Q: What does TASK on r²SCAN+rVV10 geometries give for an orthorhombic (Pca2_1) Hf0.5Zr0.5O2(001) ferroelectric capacitor with Mo(110) electrodes at zero bias (8 cation planes thick, ordered alloy, bcc Mo strained to fit the film, abrupt single-domain model, polarization counted from cubic fluorite, with 1/2 O removed and 1/2 F added for each outermost cation at its top interface, polarized away from the top interface) (remark: not checked against measurements)?
A: The normal component of the electric field within the film (negative if directed against the polarisation) is -0.6 MV/cm.